Calculated properties

* cubic VC (Fm-3m), B bound to the V vacancy, B next to 4 C, host C displaced off the lattice sites: PBEsol on rescaled r²SCAN geometries (remark: not checked against measurements; run without spin, though r2SCAN would give the crystal moments; the lone vacancy reconstructs, with host C displaced off the lattice sites) binding energy of interstitial B to the vacancy (positive if they attract, without zero-point energy) 2.41 eV, binding energy of interstitial B to the vacancy (positive if they attract, with zero-point energy from r2SCAN) 2.43 eV